DFT results

* Mo-doped monoclinic HfO2 (P21/c) with 12.5% of cation sites doped and charge-compensating cation vacancies on 6.25% of cation sites, zero external stress, random alloy modelled by one Hf26Mo4O64 SQS: r²SCAN+rVV10 effective coordination number around Mo 4.5, mean bond length around Mo 1.853 angstrom, effective coordination number around Hf 6.6, mean bond length around Hf 2.117 angstrom, effective coordination number around O 2.9, mean bond length around O 2.067 angstrom
* antipolar orthorhombic (Pbca) HfO2 with Mo on 6.25% of the cation sites and compensating vacancies on 3.12% of the cation sites, stress-free, one quasi-random Hf29Mo2O64 cell: r²SCAN+rVV10 effective coordination number around Mo 5.8, mean bond length around Mo 1.953 angstrom, effective coordination number around Hf 6.8, mean bond length around Hf 2.128 angstrom, effective coordination number around O 3.3, mean bond length around O 2.109 angstrom